Simulation summary

## V$_2$MoCu [P4/mmm]
HSE06 results
remark: without LO-TO splitting
top zone-centre optical mode: 299 cm⁻¹

## Mo$_2$IrSi$_3$ [P4/mmm]
HSE03 results
remark: without LO-TO splitting
top zone-centre optical mode: 378 cm⁻¹

## TaAgZnIn [P4mm]
HSE06 results
remark: without LO-TO splitting
top zone-centre optical mode: 195 cm⁻¹

## YCoGa$_2$ [Cmcm]
MACE-MPA-0 (machine-learned potential) results
remark: without LO-TO splitting
top zone-centre optical mode: 202 cm⁻¹

## LaScIn [P4/nmm]
PBEsol results
remark: without LO-TO splitting
top zone-centre optical mode: 202 cm⁻¹

## Ti$_3$C$_2$N [P$\bar{3}$m1]
PBEsol results
remark: without LO-TO splitting
top zone-centre optical mode: 697 cm⁻¹

## Ag4AuSn [C2], -3.6% uniaxial strain along [001]
HSE06 results
remark: without LO-TO splitting
top zone-centre optical mode: 158 cm⁻¹

## Cs$_2$Mg$_2$Si$_2$O$_7$ [P$\bar{3}$1m]
r2SCAN results
remark: without LO-TO splitting
top zone-centre optical mode: 862 cm⁻¹

## Ag$_5$In [C2/m]
PET-OMat-S (machine-learned potential) results
remark: without LO-TO splitting
top zone-centre optical mode: 151 cm⁻¹

## WPt$_3$ [I4/mmm], at 5 GPa
MACE-MPA-0 (machine-learned potential) results
remark: without LO-TO splitting
top zone-centre optical mode: 153 cm⁻¹

## BaMgAlSn2 [I-4m2]
r2SCAN results
remark: without LO-TO splitting
top zone-centre optical mode: 245 cm⁻¹

## WMnIrRh [I$\bar{4}$m2]
r2SCAN results
remark: not the ground state; without LO-TO splitting
top zone-centre optical mode: 242 cm⁻¹

## Ag$_2$TiSeTe$_2$ [Cmc2$_1$], on the lattice of Ag2SnSeTe2
PBEsol results
remark: without LO-TO splitting
top zone-centre optical mode: 282 cm⁻¹

## Be$_3$Hg$_2$ZnS$_6$ [P3m1]
r2SCAN results
remark: without LO-TO splitting
top zone-centre optical mode: 647 cm⁻¹

## Ba$_2$Ir [P6$_3$mc]
HSE06 results
remark: without LO-TO splitting
top zone-centre optical mode: 107 cm⁻¹

## Y$_6$WO$_{12}$ [R$\bar{3}$], +3% biaxial strain in the (11-20) plane
r2SCAN results
remark: without LO-TO splitting
top zone-centre optical mode: 772 cm⁻¹